## Hf4PdCd (C2/m)
PET-MAD-S 1.6 (machine-learned potential) results
minimum optical phonon frequency ω_min at the Γ point (imaginary modes negative): 16.96 cm⁻¹

## ZnSnO3 (C2/m, #12)
DFT (PBE) results
minimum optical phonon frequency ω_min at the Γ point (imaginary modes negative): 82.77 cm⁻¹
relative permittivity εr (electronic contribution, averaged over directions): 4.052
mean long-wavelength refractive index: 2.013

## Ca3S2Se (P-6m2)
PET-OMat-S (machine-learned potential) results
minimum optical phonon frequency ω_min at the Γ point (imaginary modes negative): 97.49 cm⁻¹

## Cu2HgZn (Pmmm)
PET-MAD-S 1.6 (machine-learned potential) results
minimum optical phonon frequency ω_min at the Γ point (imaginary modes negative): 83.48 cm⁻¹

## Cd2Zn3S3Se2 (R3m, #160)
DFT-LDA results
minimum optical phonon frequency ω_min at the Γ point (imaginary modes negative): 31.05 cm⁻¹

## BiSbI6 (P312, #149)
DFT-LDA results
minimum optical phonon frequency ω_min at the Γ point (imaginary modes negative): 32.62 cm⁻¹

## Nb3CN2 (P-6m2, #187)
DFT (PBE) results
minimum optical phonon frequency ω_min at the Γ point (imaginary modes negative): 153.2 cm⁻¹

## Ga4AlSb5 (R3m, #160)
PET-OMat-S+D3(BJ) (machine-learned potential) results
minimum optical phonon frequency ω_min at the Γ point (imaginary modes negative): 32.00 cm⁻¹

## PtCuAl3 (P3m1, #156)
PET-OMAD-S (machine-learned potential) results
minimum optical phonon frequency ω_min at the Γ point (imaginary modes negative): 108.9 cm⁻¹

## Y2Al2GeSi (Amm2, #38)
SevenNet-0 (machine-learned potential) results
minimum optical phonon frequency ω_min at the Γ point (imaginary modes negative): 99.02 cm⁻¹

## Fe4Ni (Fmmm, #69)
PET-OMat-S (machine-learned potential) results
minimum optical phonon frequency ω_min at the Γ point (imaginary modes negative): 50.26 cm⁻¹

## AgCu2AuSn2 (I4mm)
PET-OMAD-S (machine-learned potential) results
minimum optical phonon frequency ω_min at the Γ point (imaginary modes negative): 50.17 cm⁻¹

## InAlO3 (R3m, #160)
DFT (PBE) results
minimum optical phonon frequency ω_min at the Γ point (imaginary modes negative): 175.7 cm⁻¹

## Hf3ZrN4 (R-3m, #166)
PET-OMat-S (machine-learned potential) results
minimum optical phonon frequency ω_min at the Γ point (imaginary modes negative): 87.04 cm⁻¹

## AgCu4Al5 (Cm, #8)
SevenNet-0 (machine-learned potential) results
minimum optical phonon frequency ω_min at the Γ point (imaginary modes negative): 63.28 cm⁻¹

## Nb2Cr2CN (P4mm)
DFT (PBEsol) results
minimum optical phonon frequency ω_min at the Γ point (imaginary modes negative): 151.2 cm⁻¹

## PtCoOSe (R3m, #160)
SevenNet-l3i5 (machine-learned potential) results
minimum optical phonon frequency ω_min at the Γ point (imaginary modes negative): 46.18 cm⁻¹

## L12 Ni3Pd
DFT (PBE) results
minimum optical phonon frequency ω_min at the Γ point (imaginary modes negative): 159.0 cm⁻¹

## NbMo2 (P-3m1, #164)
DFT (PBE) results
minimum optical phonon frequency ω_min at the Γ point (imaginary modes negative): 198.0 cm⁻¹

## NaLiSe (F-43m, #216)
SevenNet-l3i5 (machine-learned potential) results
minimum optical phonon frequency ω_min at the Γ point (imaginary modes negative): 180.7 cm⁻¹

## GeSiP2 (Cm)
DFT (PBEsol) results
minimum optical phonon frequency ω_min at the Γ point (imaginary modes negative): 106.9 cm⁻¹

## RhCo4 (Immm, #71)
MACE-MPA-0 (machine-learned potential) results
minimum optical phonon frequency ω_min at the Γ point (imaginary modes negative): 103.2 cm⁻¹

## Sc4AlN5 (I4/m)
DFT (PBEsol) results
minimum optical phonon frequency ω_min at the Γ point (imaginary modes negative): 115.4 cm⁻¹

## CdHgZnTe3 (Imm2, #44)
MACE-MPA-0 (machine-learned potential) results
minimum optical phonon frequency ω_min at the Γ point (imaginary modes negative): 27.32 cm⁻¹

## Sc3Ga2N5 (C2/m, #12)
DFT-LDA results
minimum optical phonon frequency ω_min at the Γ point (imaginary modes negative): 88.34 cm⁻¹
relative permittivity εr (electronic contribution, averaged over directions): 9.635

## ZrTaN2 (C2/m, #12)
PET-MAD-S 1.6 (machine-learned potential) results
minimum optical phonon frequency ω_min at the Γ point (imaginary modes negative): 125.1 cm⁻¹

## SnSi2Ge3 (Imm2, #44)
SevenNet-l3i5 (machine-learned potential) results
minimum optical phonon frequency ω_min at the Γ point (imaginary modes negative): 73.92 cm⁻¹

## GaBP2 (R3m, #160)
DFT (PBEsol) results
minimum optical phonon frequency ω_min at the Γ point (imaginary modes negative): 124.4 cm⁻¹

## BiSb3Se2Te4 (Pm, #6)
MACE-MPA-0+D3(BJ) (machine-learned potential) results
minimum optical phonon frequency ω_min at the Γ point (imaginary modes negative): 48.26 cm⁻¹

## RbLaCl4 (R-3m, #166)
DFT (PBE) results
minimum optical phonon frequency ω_min at the Γ point (imaginary modes negative): 47.28 cm⁻¹
relative permittivity εr (electronic contribution, averaged over directions): 2.952

## CaYAgGe (C2/m)
MACE-MPA-0 (machine-learned potential) results
minimum optical phonon frequency ω_min at the Γ point (imaginary modes negative): 69.39 cm⁻¹

## CoCu (P63/mmc)
SevenNet-0 (machine-learned potential) results
minimum optical phonon frequency ω_min at the Γ point (imaginary modes negative): 72.23 cm⁻¹